Simulation summary

HSE run on orthorhombic Cs₂RbMnO₄ (Imm2), (100) slab, 6.3 Å slab finished: EA = 1.51 eV
r2SCAN+rVV10 run on trigonal BeZn₂Se₂Te (P3m1), neutral Zn-on-Te antisite defect (Zn_Te), 24-atom cell, μi = μi(pure element) (remark: doubtful: it includes the strain energy of another functional's geometry) finished: energy of formation = 4.57 eV